Simulation summary

Calculations on ordered Sn0.5Ge0.5Si2N4 in Pm, monoclinic with DFT (r2SCAN) yield a formation energy referenced to the Pm phases of SnSi2N4 and GeSi2N4 of 13.82 meV atom⁻¹.